First-principles data

| compound | space group | case | theory | remark | result |
|---|---|---|---|---|---|
| kesterite-type CZTS | - | In on the Sn site, site fraction 1/4 | DFT (PBE) | - | computed width of the largest electronic gap close to EF 0.442 eV; computed gap between the highest occupied and lowest unoccupied levels 0.000 eV |
| orthorhombic ordered Ga0.75Al0.25As | I222, orthorhombic | Sn on the Al site, (100)-oriented, in-plane biaxial strain of +0.5%, 1 of 4 sites doped | AM05 | doubtful: it includes the strain energy of another functional's geometry | ΔE_sub 1.36 eV |